Simulation summary

* loss of one H atom from adsorbed CH2NH to the Mo(321) surface, leaving CHNH* and H*: harmonic transition-state theory on optB88-vdW//rev-vdW-DF2 (remark: the same calculation in rev-vdW-DF2 missed its lab check on barriers) decadic logarithm of the forward rate coefficient in s⁻¹ at 200 °C 9.3, decadic logarithm of the forward rate coefficient in s⁻¹ at 300 °C 10.0, decadic logarithm of the forward rate coefficient in s⁻¹ at 400 °C 10.5, log10 kb (s⁻¹ per site, unit coverages) at 300 °C 5.1, log10 of the reactive sticking coefficient at 300 °C 0.0
* reaction Rh(acac)(cod)* → Rh(CH3C(O)CHC(CH2)O)(cod)* + H* on Rh(111) precovered with 0.6 acac per nm², 1.57 nm² cell, acac: acetylacetonate, cod: 1,5-cyclooctadiene: harmonic transition-state theory on RPBE//rev-vdW-DF2 (remark: may be too fast, as any rise to the separated fragments isn't counted; the reactant is unbound in this method, so this means little) decadic logarithm of the forward rate coefficient in s⁻¹ at 200 °C 8.3, decadic logarithm of the forward rate coefficient in s⁻¹ at 300 °C 9.1, decadic logarithm of the forward rate coefficient in s⁻¹ at 400 °C 9.7
* reaction CH2CHO* + O* → CH2CO* + OH* on the Ru(0001) surface: harmonic transition-state theory on rev-vdW-DF2 (remark: this method missed its lab check on barriers) log10 of the forward reaction rate per site in s⁻¹ at unit coverages and 200 °C -0.2, log10 of the forward reaction rate per site in s⁻¹ at unit coverages and 300 °C 2.2, log10 of the forward reaction rate per site in s⁻¹ at unit coverages and 400 °C 3.9, log10 kb (s⁻¹ per site, unit coverages) at 300 °C 5.2
* reaction IrCp(CO)* → Ir(CO)* + (Cp)* on Ir(211): harmonic transition-state theory on rev-vdW-DF2 (remark: this method missed its lab check on barriers; no saddle, as the path falls straight to the products) decadic logarithm of the forward rate coefficient in s⁻¹ at 200 °C 9.4, decadic logarithm of the forward rate coefficient in s⁻¹ at 300 °C 10.0, decadic logarithm of the forward rate coefficient in s⁻¹ at 400 °C 10.5, log10 kb (s⁻¹ per site, unit coverages) at 300 °C 5.8
* the reaction Ti(Cp)* + H* → Ti* + CpH* on Si-terminated C54-TiSi2(111): harmonic transition-state theory on r²SCAN+rVV10//rev-vdW-DF2 (remark: the same calculation in rev-vdW-DF2 missed its lab check on barriers; only an estimate, as no saddle converged) log10 of the forward reaction rate per site in s⁻¹ at unit coverages and 200 °C -15.4, log10 of the forward reaction rate per site in s⁻¹ at unit coverages and 300 °C -10.3, log10 of the forward reaction rate per site in s⁻¹ at unit coverages and 400 °C -6.7, log10 kb (s⁻¹ per site, unit coverages) at 300 °C 10.2
* forward step Al(CH3CH(CH2)CH3)* → Al* + CH3CH(CH2)CH3* on the mixed Al/Ir-terminated IrAl(110) surface: harmonic transition-state theory on optB88-vdW//rev-vdW-DF2 (remark: the same calculation in rev-vdW-DF2 missed its lab check on barriers; a much lower path may exist) decadic logarithm of the forward rate coefficient in s⁻¹ at 200 °C -3.5, decadic logarithm of the forward rate coefficient in s⁻¹ at 300 °C -0.7, decadic logarithm of the forward rate coefficient in s⁻¹ at 400 °C 1.3, log10 kb (s⁻¹ per site, unit coverages) at 300 °C 6.3